First-principles data

- bcc Fe, uniaxial [111] strain of -2.4%: PET-OMat-S (machine-learned potential) strain energy 5.306 meV/atom, longitudinal stress in uniaxial tension (+) or compression (−) -6.507 GPa
- B1 W2 (I4/mcm): LDA (VWN) density of states within about 0.2 eV of the Fermi energy 0.593 states/eV per atom
- Cu6BiSn (P-6m2): PBEsol bulk modulus B 109 GPa
- C6H7BrO3 (P1): r²SCAN+D3(BJ) conduction-band effective mass 2.12 m0
- Li2YScS4 (P2/m): r²SCAN elastic Debye temperature θ_D 428.3 K
- Y2NiZn (P21/m), +1.6% uniaxial strain along [001], other dimensions held: mBEEF density of states within about 0.2 eV of the Fermi energy 0.884 states/eV per atom
- Cd5 Mg1 Se3 Te3 (Pm): r²SCAN-L mean atomic volume 31.8 Å³/atom
- Cu2 Hg1 Pb1 Se1 Te3 (Cm), lattice parameters set to Cu2HgGeSeTe3 values: N12 calculated band-gap energy 0.00 eV
- ordered Mg0.25Hg0.75Se (R3m): PET-OMAD-S (machine-learned potential) mean atomic volume 28.1 Å³/atom
- As2 Ni1 Ti6 (P-62m): r²SCAN (remark: doubtful: it includes the strain energy of another functional's geometry) E_form -0.75 eV atom⁻¹
- Pb5Sn2S7 (C2/m), at 2 GPa: HSE06 absorption edge at α = 10 μm⁻¹ 1.539 eV, power reflection coefficient at 589 nm 44.40 %, refractive index n (λ = 589 nm) 4.586, k at 589 nm 1.339, refractive index n (λ = 193 nm) 0.920, k at 193 nm 1.918
- O5 Rb4 W1 (I4): PBEsol conduction-band effective mass 0.56 m0
- Bi1 Ca1 O3 (R-3): PBEsol conduction-band effective mass 0.50 m0
- Au5 Pd4 (C2/m): r²SCAN (remark: doubtful: two programs disagree under PBEsol) lattice constant a 8.989 Å, lattice parameter c 8.556 Å
- Cd1 Mg5 S1 Se5 (P3m1): PET-MAD-S 1.6 (machine-learned potential) Hill-averaged shear modulus G_H 17.63 GPa, modulus of elasticity (Hill average) 47.26 GPa, second-order elastic constant C11 75.21 GPa, second-order elastic constant C12 38.91 GPa, second-order elastic constant C13 35.17 GPa, second-order elastic constant C33 75.41 GPa
- Cd5OTe4 (I-4m2), -1.2% uniaxial strain along [001]: HSE06 calculated band-gap energy 1.25 eV